DFT results

| Crystal | Symmetry | System | Method | Remark | Mean electron effective mass [electron masses] |
|---|---|---|---|---|---|
| Mg3N2 | P-3m1 | - | optB88-vdW | - | 0.17 |
| AlScYN3 | Imm2, orthorhombic | - | r²SCAN+rVV10 | doubtful | 0.32 |
| AlGa2B2N5 | R3m, rhombohedral | - | vdW-DF3-opt2 | - | 0.43 |
| ordered CdS0.6Se0.4 | Cm, monoclinic | - | GGA-PBEsol | - | 0.08 |
| Al2Cd2Te5 | P-3m1, trigonal | - | MN15-L | - | 0.26 |
| BiSrCs | P4/nmm, tetragonal | pressure: 2 GPa | HSE | - | 0.18 |
| PdS2Br6 | P-1, triclinic | - | rSCAN | doubtful | 1.37 |
| MgPb4S2Se3 | R-3m, rhombohedral | - | r²SCAN | - | 0.26 |
| Zn2B2SiO7 | P-421m, tetragonal | - | GGA-PBEsol | - | 0.41 |
| zircon-type HfSiO4 | - | - | GGA-PBEsol | doubtful: the result may have an error that comes from the set-up or the analysis | 3.29 |
| NbSr3N3 | Cmcm, orthorhombic | - | TASK | - | 0.83 |
| InSeF | C2/m, monoclinic | - | r²SCAN+D3(BJ) | - | 0.25 |
| Al3GaBN5 | R3m, rhombohedral | - | r²SCAN | - | 0.41 |
| TiZrSnBaO6 | P4mm, tetragonal | under biaxial strain of -2.25% in the (001) plane | r²SCAN | - | 0.87 |
| CdNaI3 | R-3, rhombohedral | under biaxial strain of +1% in the (0001) plane | vdW-DF2 | - | 0.25 |
| InCd2SbO6 | R3, rhombohedral | +1.5% axial strain in the [0001] direction | HSE | - | 0.21 |
| ZnAgCsSe2 | Cmme, orthorhombic | - | r²SCAN+D4 | - | 0.28 |
| stibnite Sb2S3 | - | under biaxial strain of +0.75% in the (100) plane | r²SCAN+D3(BJ) | - | 0.42 |
| AlHg2AuS4 | I-42m, tetragonal | - | r²SCAN | doubtful: the gap is so narrow that the bands may be inverted | 0.07 |
| AgCaTeF | P4/nmm, tetragonal | +0.5% axial strain in the [001] direction | r²SCAN | - | 0.26 |
| KBaSb | P-62m | - | GGA-PBEsol | - | 0.18 |
| MgPb3TeS2Se | P1 | at 1 GPa | HSE | - | 0.26 |
| ordered HfSi0.5Ge0.5O4 | Cmmm, orthorhombic | - | HSE | - | 0.43 |
| Na3Ba3Sb2Bi | P-62m, hexagonal | - | MVS | - | 0.35 |
| C34H16 | P21/c, monoclinic | under biaxial strain of -0.75% in the (001) plane | rVV10 | - | 1.24 |
| ordered CaS0.8Se0.2 | C2/m, monoclinic | [001], [010] shear strain component = +2.25% | GGA-PBEsol | doubtful | 0.40 |
| CaGeS2O8 | R-3m | - | r²SCAN | doubtful | 0.96 |
| C3H5P3O8 | Cmc21, orthorhombic | - | mTASK | - | 3.20 |
| PbGe3S2Te2 | R-3m, rhombohedral | - | GGA-PBEsol | doubtful: the gap is so narrow that the bands may be inverted | 0.11 |
| ordered Ga0.5Al0.5P0.75Sb0.25 | Cm, monoclinic | - | r²SCAN | doubtful | 0.32 |
| Mg3Be2Se2Te3 | R3m, rhombohedral | +2% biaxial strain in (0001), no Poisson relaxation | GGA-PBEsol | - | 0.21 |
| ordered Al0.75Ga0.25O | C2, monoclinic | - | vdW-DF | doubtful | 0.95 |